{"formula": "AlFeO3", "sg": "R32", "xc": "PET-OMat-S (machine-learned potential)", "remark": "without LO-TO splitting", "highest zone-center phonon [cm-1]": 666}
{"formula": "InN2Sc", "sg": "Imma", "xc": "PBEsol", "bulk modulus [GPa]": 195}
{"formula": "GeNi8Si7", "sg": "Pm", "case": "ε_biax = +1% in the (100) plane", "xc": "PBEsol", "density of states within about 0.4 eV of the Fermi level [states/eV per atom]": 0.273, "energy relative to the unstrained cell [meV/atom]": 2.262, "mean in-plane stress, positive in tension [GPa]": 2.966}
{"formula": "H2SeO3", "sg": "P1", "case": "at 4 GPa", "xc": "r2SCAN+D3(BJ)", "longest distance from O to its first shell of neighbours [Å]": 1.704, "change in volume [%]": -12.52}